Calculated properties

At the r²SCAN with HSE06 band edges level, Al on Ti's site in Pb3ZrTi2O9 (space group Cm) (site 2a at 0.31 0 0.82, in the growth that favours it most) shows a formation energy E_f of the defect with charge 0 for a Fermi level at the top of the valence band of 1.52 eV.
At the r²SCAN with HSE06 band edges level, a Eu-for-Ca substitution in clinopyroxene MgCaGe2O6 (in the growth that favours it most) shows a formation energy E_f of the defect with charge 0 for a Fermi level at the top of the valence band of 0.15 eV.